crystal & space group & case & theory & remark & shear stress (true) at 49% applied shear strain [GPa] \\
\hline
NaCl & Fm-3m & in shear on (111) along [11-2], other stresses relaxed & GGA-PBEsol & past the first instability in r2SCAN & 4.53 \\